Calculated properties

Crystal  Space group  Theory  Calculated minimum direct energy gap [eV]
Rb2K2HgP2  R-3m  DD-RSH-CAM  2.045